- ordered Sn₀.₁Si₀.₉ (space group #82): PBEsol bulk modulus 86 GPa